Computed values

ScSbO4 [P21/c] was studied in r2SCAN+rVV10, where its density equals 5.44 g/cm³, its energy above competing phases equals -80 meV/atom and its cohesive energy equals 5.69 eV/atom. Within r²SCAN, BaMn3Co8Ge3As2 [P4/nmm] is found to have a density of 7.73 g/cm³, an energy above competing phases of 12 meV/atom, a cohesive energy of 4.30 eV/atom and a states at Fermi level of 0.31 per eV per atom. Within r²SCAN, In2GaAlO6 [P-1] is found to have a magnetic moment of 0.00 μB/atom. Within r2SCAN+U, the (10-14) surface of NiTiO3 [R3c] (remark: may be polar) is found to have a surface energy of 2.14 J/m2. KGa2Mo6N9 [P-6m2] was studied in r²SCAN, where its volume equals 10.5 Å³/atom. The (101) surface plane of Pb3O2(OH)2·H2O [P42/nmc] (against: GaAs) was studied in band alignment (HSE06, as a correction to r2SCAN+rVV10), where its barrier for electrons from GaAs by HSE06 at the most stable face equals 2.22 eV, its barrier for holes from GaAs by HSE06 at the most stable face equals 0.30 eV and its limiting barrier from GaAs by HSE06 equals 0.30 eV. Within HSE, NaLi2BO3 [Pmmn] is found to have a computed least direct gap of 6.48 eV. Within r2SCAN+U, CsTiO2 [I-42d] is found to have a shear modulus of 27 GPa and a Young's modulus of 70 GPa.